Simulation summary

formula	system	functional	average distance between the defect C atom and 2 neighboring O atoms [Å]
monoclinic hafnium oxide	carbon replacing oxygen adjacent to zirconium replacing hafnium (C_O–Zr_Hf), net charge +3, oxygen site of coordination number 3, defect symmetry C1	RPBE at r2SCAN's lattice	1.405